Computed values

We ran r²SCAN + SOC on MoCr3Rh4 (space group I4/mmm, tetragonal) and found that its magnetocrystalline anisotropy constant is -0.90 MJ/m³ and its magnetocrystalline anisotropy (MCA) is -0.21 meV per magnetic atom. When TiFeCoAl (space group F-43m) is calculated with HSE06 + SOC, the intrinsic conductivity per unit relaxation time (σ/τ) at T = 900 K is 0.0034 ×10¹⁸ per Ω m s. We ran HSE06 + SOC on p-type conduction in NaC3H2O3N3·H2O (space group P-1, triclinic) (remark: The holes are so heavy that they may hop rather than move in bands, which the calculation assumes) and found that its thermopower S with 1e+18 carriers/cm³ at 600 K is 803 μV K⁻¹, its thermopower S with 1e+19 carriers/cm³ at 600 K is 605 μV K⁻¹, its thermopower S with 1e+20 carriers/cm³ at 600 K is 406 μV K⁻¹ and its thermopower S with 1e+21 carriers/cm³ at 600 K is 206 μV K⁻¹. We ran r²SCAN on Fe2Ni9Ir (space group P4/mmm, tetragonal) and found that its Vzz(Ir) is -5.82 ×10²¹ V/m², its iridium electric field gradient (EFG) asymmetry parameter is 0.00, its unsigned quadrupole coupling constant (QCC) of Ir is 115 MHz and its highest Ir NQR frequency is 57.4 MHz. We ran r²SCAN on the Mössbauer signal from 197Au nuclei in Ba3Au2Al7 (space group R-3m, rhombohedral) and found that its quadrupolar splitting for Au is -2.01 mm/s, its Vzz(Au) is -19.0 ×10²¹ V/m² and its gold electric field gradient (EFG) asymmetry parameter is 0.00. We ran r²SCAN on L12 PdAu3 (space group Pm-3m, cubic) and found that its Vzz(Au) is 3.10 ×10²¹ V/m², its gold electric field gradient (EFG) asymmetry parameter is 0.00, its unsigned quadrupole coupling constant (QCC) of Au is 41.1 MHz and its highest Au NQR frequency is 20.5 MHz. We ran r²SCAN with HSE06 band edges on Ti on Nb's site in Li2TaNbO6 (space group R3) (in the growth that favours it most) and found that its formation energy for EF in the middle of the band gap is 0.46 eV. We ran r²SCAN+rVV10 on Ca6TeS4 (space group Cmcm) and found that its energy above the hull (EAH) is 83 meV/atom, its DOS(EF) is 0.30 per eV per atom and its γ_bare is 7.8 mJ/(mol K²). When Cu3PS4 (space group Pmn21) (on the r2SCAN structure) is calculated with G0W0@HSE06, the calculated energy band gap is 2.59 eV. When Y2FeAl3 (space group P63/mmc) is calculated with r²SCAN + SOC, the magnetocrystalline anisotropy constant is 0.091 MJ/m³ and the magnetocrystalline anisotropy (MCA) is 0.066 meV per magnetic atom. When silver tantalate (space group R3c, rhombohedral) (T = 300 K) is calculated with r²SCAN, the phononic part of the thermal conductivity for heat flow along the crystallographic a axis is 4.1 W/m-K, the b-axis lattice thermal conductivity is 4.1 W/m-K and the c-axis lattice thermal conductivity is 4.3 W/m-K. We ran HSE on Sr2NiO4 (space group Fd-3m, cubic) and found that its calculated energy band gap is 0.78 eV. When stannite Cu2ZnGeSe4 (space group I-42m) is calculated with GW (G0W0@HSE06), the calculated energy band gap is 1.12 eV. Experimentally, Cu2ZnGeSe4 (phase not stated) has a band gap of 1.57 eV (300 K, direct, average or recommended value). When La2Ir3AuGe4 (space group P-4m2) is calculated with r²SCAN, the unsigned quadrupole coupling constant (QCC) of Au is 142 MHz and the highest Au NQR frequency is 71.0 MHz. When Cu3Au3Ga2 (space group R32) is calculated with r²SCAN, the unsigned quadrupole coupling constant (QCC) of Au is 257 MHz and the highest Au NQR frequency is 130 MHz. When Y7Ir2S2 (space group Imm2, orthorhombic) is calculated with r²SCAN, the Vzz(Ir) is -30.3 ×10²¹ V/m², the iridium electric field gradient (EFG) asymmetry parameter is 0.77, the unsigned quadrupole coupling constant (QCC) of Ir is 598 MHz and the highest Ir NQR frequency is 327 MHz.